a-Al2O3 with an OH site density of 7.2 sites/nm², reaction O-H* + MoO2Cl2 → O-MoO2Cl* + HCl at a full inhibitor layer of iodoethane (bound by EtI + H* → C2H5* + HI; 4.5 per nm²), 1.11 nm² surface unit cell | rev-vdW-DF2//r²SCAN+rVV10 (remark: not checked against measurements; one patch of a glass that a learned potential made; the slab has a lower form) | ΔEr for forming the adsorbed products from the non-interacting reactants -0.31 eV
SiN:H (Si-rich, amorphous, H content 13 at.%, model Si52N56H16), reaction Si-H + H2O → Si-OH + H2 of one molecule with one Si-H bond, at one 1.49 Å bond picked for a low transition state, with the attacked Si bonded to 1 H, 2 N and 1 Si, and the leaving H to 1 Si | PBE0-D3(BJ) on r²SCAN+rVV10 geometries (remark: the same calculation in r2SCAN+rVV10 missed its lab check on reaction energies; the glass is a bond-switching model) | reaction energy ΔE (from the isolated molecule and bare glass, byproduct released as gas, negative if favorable) -1.06 eV